{"formula": "Bi2CaO6Pd", "sg": "R3", "case": "hole carriers", "xc": "HSE06 + spin-orbit coupling", "maximum PF/τ at 300 K [×10¹⁰ W/(m K² s)]": 6.5, "maximum PF/τ at 600 K [×10¹⁰ W/(m K² s)]": 14, "maximum PF/τ at 900 K [×10¹⁰ W/(m K² s)]": 18}
{"formula": "BaS4Sn3", "sg": "Pm", "xc": "HSE06", "electronic dielectric constant": 9.31, "refractive index n": 3.05, "n_max − n_min": 0.323, "R (below Eg)": 0.256, "αe [Å³ per formula unit]": 37.0}